| formula | space group | functional | remark | ΔH<sub>mix</sub> relative to CaMg<sub>2</sub>Cu<sub>2</sub> (C2/m) and ScMg<sub>2</sub>Cu<sub>2</sub> (C2/m) [meV per atom] |
|---|---|---|---|---|
| CaScMg<sub>4</sub>Cu<sub>4</sub> | P-1, No. 2 | HSE12s | doubtful: the cell and its end members may not have kept one structure | 32.35 |